{"formula": "amorphous HfO2 with 6.7 OH per nm²", "case": "tetrakis(dimethylamido)hafnium adsorbed on a full inhibitor layer of CF3COOH (bound by CF3COOH + OH* → C2O2F3* + H2O; 4.2 per nm²), 1.19 nm² cell", "xc": "r2SCAN+rVV10", "remark": "one patch of a glass that a learned potential made", "q_Bader of the adsorbed molecule [e]": 0.08}